Computed values

A Lu(Hf)-Sn(Hf) pair in monoclinic HfO2 (P2_1/c, no. 14) (charge 0, spin 1/2, about C1 symmetry, nucleus: O with 1 Sn at 2.01 Å, 1 Hf at 2.10 Å, 1 O at 2.24 Å and 1 Lu at 2.39 Å, 2.24 Å from the atom with the most spin) was studied in HSE06, where its smallest-magnitude principal value of the ¹⁷O hyperfine tensor equals 19.5 MHz, its ¹⁷O A-tensor eigenvalue of intermediate magnitude equals 20.1 MHz, its ¹⁷O principal hyperfine coupling constant (largest in magnitude) equals -164 MHz and its core-polarization contribution to the ¹⁷O isotropic hyperfine coupling constant equals 52.7 MHz.
Within HSE06, C on Al's site next to Mg on Al's site in alpha-Al2O3 (R-3c) (charge +2, spin 1, about C1 symmetry, nucleus: O with 4 Al at 1.86 to 2.03 Å, 2.5 Å from the atom with the most spin) is found to have a smallest-magnitude principal value of the ¹⁷O hyperfine tensor of 0.82 MHz, a ¹⁷O A-tensor eigenvalue of intermediate magnitude of 0.85 MHz, a ¹⁷O principal hyperfine coupling constant (largest in magnitude) of -26.6 MHz and a core-polarization contribution to the ¹⁷O isotropic hyperfine coupling constant of 7.52 MHz.